DFT results

Q: What does HSE06 give for CrCdO₆I(112̄0) surface in P312 (10.2-Å-thick slab) (remark: not the ground state)?
A: The mean nearest-neighbour (NN) spacing is 1.860 Å, the film thickness measured between the outermost atomic centers is 10.13 Å and the minimum interatomic distance is 1.553 Å.

Q: What does HSE12s give for Ag₂AuSn in Cmcm?
A: The density of states within about 0.4 eV of the Fermi energy is 0.226 states/eV per atom.

Task: estimate the LDA result for CaNiSi₃ in I4mm.
Answer: density of states within about 0.4 eV of the Fermi energy 0.286 states/eV per atom

Task: estimate the r2SCAN result for TiRuP in P6̄2m.
Answer: density of states within about 0.2 eV of the Fermi energy 0.697 states/eV per atom